First-principles data

r2SCAN on HSE06 geometries run on baddeleyite-type HfO2, point defect Sc_Hf, charge 0, spin 1/2, about C1 symmetry, nucleus: O with 3 Hf at 2.04 to 2.19 Å, 2.7 Å from the atom with the most spin (remark: a lower, rearranged state exists; the sign means little, as η is near 1) finished: electric quadrupole interaction constant eQV_zz/h of O-17 = -1.57 MHz
transition-state theory on rev-vdW-DF2//r2SCAN+rVV10 run on Si0.5Ge0.5(100)-(2×1):Cl (one Cl per dimer atom), etch step (*GeCl)(*Si)2SiCl + HCl(g) → (*Si)2SiCl2 + *GeHCl (HCl breaking the Si-Ge dimer bond), silicon atom with starting bonds of 2.05 Å to chlorine, 2.34 and 2.36 Å to silicon and 2.47 Å to germanium, losing the 2.47 Å bond, 1.22 nm² simulation cell (remark: r2SCAN+rVV10 missed its lab check on barriers; one random arrangement of the alloy) finished: log10 of the elementary-step rate per free surface site in s⁻¹ from the gas at p = 1 Torr and T = 25 °C = -19.8, log10 of the elementary-step rate per free surface site in s⁻¹ from the gas at p = 1 Torr and T = 250 °C = -10.0, log10 of the elementary-step rate per free surface site in s⁻¹ from the gas at p = 1 Torr and T = 600 °C = -4.7, log10 k (k in s⁻¹, reaction from the adsorbed state, 25 °C) = -13.0
HSE06 run on aluminum substituting for zinc together with added hydrogen near the amorphous Al2O3/amorphous InGaZn4O7 interface, 0.1 Å into the a-InGaZn4O7 from interface 1 (remark: one site in one model; one charge is only metastable; the glass itself may hold the carrier; the passivant doesn't stay bonded at the defect; its depth differs with its charge; this method missed its lab check) finished: E_t − E_v (+2/0), a-InGaZn4O7 = 3.24 eV
LAK on r2SCAN geometries run on a-InGaZnO4 (cooling rate 270 K/ps), O atom (bonded to 3 In; 3.49 Å from the defect) at interstitial H (charge -1; as H on metal; nearest metals Ga at 1.7 Å, Zn at 1.8 Å, Zn at 2.6 Å, In at 3.0 Å and Ga at 3.1 Å) (remark: such values missed their lab check; a learned potential made the glass; usually not the lowest form at this charge) finished: ¹⁷O quadrupole coupling C_Q (eQV_zz/h) = 4.10 MHz
r2SCAN+rVV10 on rescaled rev-vdW-DF2 geometries run on Sn occupying a single Si vacancy 4.2 Å below the MnP-type RhSi(011) surface with Si termination, indices refer to a cell with b < a < c (remark: the same calculation in rev-vdW-DF2 missed its lab check on pure metals) finished: energy change on replacing one silicon atom with tin (source: solid α-tin, sink: solid silicon) = 1.66 eV
harmonic transition-state theory on optB88-vdW//rev-vdW-DF2 run on the reaction cymene* + O* → cyclo[C(CH(CH3)2)CHCHC(CH2)CHCH]* + OH* on Ru(0001), cymene: p-cymene (remark: the same calculation in rev-vdW-DF2 missed its lab check on barriers) finished: log10 of the site-normalized forward rate constant in s⁻¹ at unit coverages, 200 °C = 0.5, log10 of the site-normalized forward rate constant in s⁻¹ at unit coverages, 300 °C = 2.7, log10 of the site-normalized forward rate constant in s⁻¹ at unit coverages, 400 °C = 4.3, log10 of the reverse reaction rate per site in s⁻¹ at unit coverages and 300 °C = 4.0
HISS run on an interstitial H2 molecule in amorphous Ga-Zn oxide (Ga:Zn = 1:5), Fermi level at the conduction band minimum, against H2 gas (remark: a learned potential made the glass; not checked against measurements) finished: standard deviation σ of the defect formation energy over sites neighbouring voids for intact H2 in the 0 charge state = 0.10 eV
HSE06 run on wurtzite GaN [P63mc], B on Ga's site next to interstitial N, charge +2, spin 1/2, about Cs symmetry, nucleus: N with 1 N at 1.39 Å and 2 Ga at 2.00 to 2.01 Å, 1.39 Å from the atom with the most spin, mean of 2 alike finished: isotropic ¹⁴N hfcc = 2.34 MHz, ¹⁴N anisotropic hyperfine constant b (A∥ = a + 2b) = 7.03 MHz, e²Qq/h (¹⁴N) = 4.61 MHz, η_Q = 0.49, Voronoi spin population of the atom = 0.119 electrons, PAW-sphere s spin population of the atom = 0.002 electrons
r²SCAN run on Zr5AgIn3 [P63/mcm] finished: unit-cell parameter a = 8.760 Å, length of lattice vector c = 5.950 Å
r²SCAN run on an O vacancy near the interface of amorphous ZrO2 on amorphous Al2O3, 3.1 Å into the amorphous ZrO2 from interface 2, at a site bonded to 2 Zr, Fermi level at the VBM of amorphous ZrO2, against O2 molecules (remark: one site in one model; not converged with the cell's size; not checked against measurements) finished: defect formation energy in charge state 0 = 6.83 eV
r2SCAN+rVV10 run on SiOCH, modeled as methylated amorphous SiO2 with 2.8 Si-CH3 and 1.4 OH per nm², reaction O-H* + WF6 → O-WF5* + HF, 1.45 nm² supercell (remark: not checked against measurements; one patch of a glass that a learned potential made; the slab may have a lower form) finished: E(adsorbed products) − E(separated reactants) = -0.35 eV, reaction energy from the separated reactants to the separated products = -0.18 eV, ΔE_des (gaseous product) = 0.17 eV
scalar-relativistic r2SCAN run on isolated S⁰–Cu⁰ atom pair, lowest electronic state located, positive if the negative end points away from Cu finished: μ at 0.5 Å separation = -0.98 D, μ at 0.6 Å separation = 2.32 D, μ at 0.7 Å separation = 1.20 D, μ at 0.8 Å separation = 1.00 D, μ at 0.9 Å separation = 1.23 D, μ at 1 Å separation = 1.62 D
HSE06 on r2SCAN geometries run on GaAs (F-43m) with Be on 6.25% of the Ga sites (1.4×10²¹ cm⁻³), periodic array of neutral dopants, at the undoped r2SCAN lattice, no spin-orbit coupling (remark: this method missed its lab check) finished: calculated shift in bandgap energy from the undoped to the doped crystal (host-like band edges) = 0.032 eV
rev-vdW-DF2 run on AlClF adsorbed on Al-terminated γ-TiAl(110) finished: shortest Al–Ti bond length between adsorbate and surface = 2.61 Å, shortest bond from adsorbate Al to surface Al = 2.73 Å, shortest F–Al bond length between adsorbate and surface = 1.91 Å, internal Al-Cl bond length of the adsorbate = 2.14 Å, internal Al-F bond length of the adsorbate = 1.85 Å
r2SCAN-D4/SMD//B3LYP-D4 run on aqueous-phase silicon–nitrogen bond hydrolysis assisted by NH3 in silicon nitride modeled as the Si(NH2)3-NH2 cluster, plus 3 explicit H2O, etchant conc. 1 M, proceeding associatively (remark: this method missed its lab check; in ωB97M-V/SMD it lies below a neighboring minimum, so is no barrier from that side) finished: G_rel of the Si–O bond-forming, H-transfer transition state TS1 (25 °C, zero at separated reactants) = 47.0 kJ/mol, free energy of the hydrogen-transfer transition state TS2 with respect to the isolated reactants at 25 °C = 45.9 kJ/mol
PBEsol on HSE06 geometries run on rutile GeO2 [P4_2/mnm], N_O-H_i, charge +1, spin 1/2, about Cs symmetry, nucleus: Ge with 5 O at 1.82 to 2.05 Å and 1 N at 1.90 Å, 1.9 Å from the atom with the most spin, mean of 2 alike finished: e²qQ/h of ⁷³Ge = 39.1 MHz, Voronoi spin population of the atom = -0.005 electrons
PBEsol run on pristine Si(001)(2×1), band of the umbrella of SiH3 bonded to Ge (one mode per cell) at the reacting site after the step SiH4(g) → SiH3* + H* (at neighbouring atoms of two dimers in one row (bare Si and bare Ge)), cell area 2.4 nm² (remark: the product may have lower forms) finished: harmonic vibrational wavenumber ν̃ = 798 cm-1
r2SCAN+rVV10 run on bare α-Al2O3(0001), O atom (bonded to C, and to Al of the surface) of intact adsorbed CF3COOH, coverage 0.73 per nm² (remark: at best metastable, as a reacted form is lower; a bond of the surface opens) finished: bond length d(O-C) = 1.35 Å, O–Al bond length to the surface = 1.77 Å, perpendicular height above the outermost heavy atom of the adsorbate-free substrate = 2.1 Å
PBE0-D3(BJ)//ωB97X-D3(BJ) run on gas-phase dissociation BCl3(PMe3) → BCl2(PMe3) + Cl (remark: not checked against measurements) finished: bond dissociation energy D_0 = 4.57 eV
rev-vdW-DF2 run on reaction RhO(cod)* → RhO* + cod* on Rh(111), cod: 1,5-cyclooctadiene (remark: this method missed its lab check; DFT didn't follow the whole path) finished: reaction barrier measured from the adsorbed reactant = 1.84 eV
scalar-relativistic r2SCAN run on isolated Ba⁰–Tl⁰ atom pair, in the lowest electronic state located finished: ε_HOMO(R = 0.9 Å) = -2.73 eV, ε_HOMO(R = 1 Å) = -2.64 eV, ε_HOMO(R = 1.1 Å) = -2.64 eV, ε_HOMO(R = 1.2 Å) = -2.81 eV, ε_HOMO(R = 1.3 Å) = -2.87 eV, ε_HOMO(R = 1.4 Å) = -2.85 eV
optB88-vdW//rev-vdW-DF2 run on AlH(CH3)(ads) → Al(CH3)(ads) + H(ads) on Al-terminated Al3Ti(110) (remark: the same calculation in rev-vdW-DF2 missed its lab check) finished: reaction barrier measured from the adsorbed reactant = 0.35 eV
ωB97M-V//ωB97X-D3(BJ) run on process MnO(OH)(g) + e⁻ → Mn(OH)(g) + O⁺(g) + 2e⁻ (remark: not checked against measurements; spin-contaminated) finished: thermochemical threshold at 0 K = 17.93 eV
LDA run on t-phase ZrO2 (P42/nmc) with 6.25% Ba (cation-site basis) and 3.12% compensating O vacancies (O-site basis), epitaxially strained to the (001) plane of the polar phase at -2% biaxial strain, in its own lowest-energy orientation, single Zr30Ba2O62 SQS (remark: not checked against measurements; the tetragonal cell is distorted, and is tetragonal only on average) finished: calculated band gap E_g (counting any defect levels) = 3.64 eV
transition-state theory on r2SCAN+rVV10 run on amorphous Na2Si2O5, reaction Na-O + H2O → Na-OH + H-O of one molecule with one Na-O bond, at one 2.2 Å bond picked as typical, with the attacked Na bonded to 6 O, and the leaving O to 1 Si and 3 Na at angles of 93°, 103° and 124° to the bond (remark: not checked against measurements; a learned potential made the glass; other bonds change too; the search is unsure in glasses with a metal; the attacked bond doesn't fully break; no tunnelling or back reaction) finished: decadic logarithm of the rate in s⁻¹, normalised per bond, with the dissolved molecules in equilibrium with 1 bar of gas at 400 °C = 2.1, decadic logarithm of the rate in s⁻¹, normalised per bond, with the dissolved molecules in equilibrium with 1 bar of gas at 900 °C = 3.4
r2SCAN + T-matrix and Boltzmann transport run on wurtzite ZnO [P6_3mc], point defect P_Zn, [defect] = 1×10²⁰ cm⁻³, q = +3, ignoring scattering from mobile carriers (remark: this method missed its lab check on dopants that give free carriers; the longest shear waves are probably too slow) finished: mode-averaged phonon scattering rate at 0.5 THz due solely to defect-induced mass disorder = 0.0034 ns⁻¹, mode-averaged phonon scattering rate at 1 THz due solely to defect-induced mass disorder = 0.048 ns⁻¹
PBEsol ΔSCF on HSE06 geometries run on orthorhombic Hf0.5Zr0.5O2(100) on amorphous SiO2, Hf atom (bonded to 6 O at 1.99 to 2.30 Å and 1 Hf at 3.52 Å; 2.1 Å from the defect's centre; 4.0 Å into the orthorhombic Hf0.5Zr0.5O2 from the interface) at an O vacancy (charge -2; 5.7 Å into the orthorhombic Hf0.5Zr0.5O2 from the interface) in a stack (remark: atoms' shifts narrowly missed their lab check; one small model of the interface; the alloy is an ordered stand-in; the frozen core made Hf's shifts 21% too large in test molecules) finished: core-level Hf 4f binding-energy shift (relative to the mean line inside the orthorhombic Hf0.5Zr0.5O2 without the defect) = -1.29 eV, initial-state part of the Hf 4f shift (relative to the mean line inside the orthorhombic Hf0.5Zr0.5O2 without the defect) = -0.76 eV, final-state contribution to the Hf 4f core-level shift relative to the average line inside defect-free orthorhombic Hf0.5Zr0.5O2 = -0.53 eV
scalar-relativistic ωB97M-V run on an isolated pair of neutral Co and Ir atoms, lowest electronic state found, relative to the separate atoms (remark: not checked against measurements; lacks spin-orbit coupling, which matters here) finished: two-body interaction energy at 1.6 Å separation = 5.293 eV, two-body interaction energy at 1.8 Å separation = 0.312 eV, two-body interaction energy at 2 Å separation = -1.263 eV
B2GP-PLYP-D3(BJ)//ωB97X-D3(BJ) run on reaction AuCl2(g) + e⁻ → AuCl⁺(g) + Cl(g) + 2e⁻ (remark: not checked against measurements) finished: thermochemical threshold at 0 K = 12.84 eV
LAK run on LaRh3 [P6_3/mmc], r²SCAN geometry finished: v_F (Fermi-surface average) = 3.71 ×10⁵ m/s
rev-vdW-DF2 run on loss of one H atom from adsorbed CH2NH2 to the Al/Co-terminated CoAl(110) surface, leaving CHNH2* and H* (remark: not checked against measurements) finished: ΔE_r (each adsorbed species calculated separately) = -0.33 eV
rev-vdW-DF2 run on the reaction CH3CH* + O* → CH3C* + OH* on W(110) (remark: not checked against measurements) finished: ΔE_r (each adsorbed species calculated separately) = 0.35 eV